First-principles data

## gaseous InMe2(NHtBu), name: (tert-butylamido)dimethylindium
binary-encounter-Bethe (BEB) theory on G0W0 levels//ωB97X-D3(BJ) results
remark: not checked against measurements
total electron-impact ionization cross section at 10 eV: 0.435 Å²
total electron-impact ionization cross section at 12 eV: 1.35 Å²
total electron-impact ionization cross section at 15 eV: 4.00 Å²
total electron-impact ionization cross section at 20 eV: 9.82 Å²
total electron-impact ionization cross section at 30 eV: 18.0 Å²
total electron-impact ionization cross section at 50 eV: 24.6 Å²